Calculated properties

near-interface As dangling bond back-bonded to one Al, one Ga and one In in Al2O3/As-terminated In0.5Ga0.5As(001), In0.5Ga0.5As side of interface 2 with Al2O3 (lower In0.5Ga0.5As(001) face, As-terminated), distance 0.8 Å / HSE (remark: one site in one model; a metastable level; the carrier is trapped on other atoms nearby; this method failed its lab check on Si and SiC) / energy of the 0/-1 transition level relative to the valence-band edge of In0.5Ga0.5As: 0.28 eV / conduction band minimum of In0.5Ga0.5As minus the (0/-1) charge transition level: 0.24 eV / (0/-1) charge transition level above the VBM of amorphous Al2O3: 3.86 eV / trap depth below the conduction band of amorphous Al2O3, 0/-1 transition: 1.58 eV